[DFT (r2SCAN)] V2AlC (P63/mmc), Os migration by the vacancy mechanism, on Al's site, paired with a vacancy of Al: m_Os at the TS = 0 μ_B, transition-state relaxation volume = -1.4 Å³, nearest osmium-vanadium distance at the transition state = 2.40 Å, nearest osmium-aluminum distance at the transition state = 2.47 Å
[DFT (r2SCAN)] CuAl₂ (I4/mcm), Os diffusing by the vacancy mechanism, substitutional on the Al site, paired with V_Al: m_Os at the TS = 0 μ_B, transition-state relaxation volume = -12.0 Å³, nearest osmium-aluminum distance at the transition state = 2.42 Å, nearest osmium-copper distance at the transition state = 2.52 Å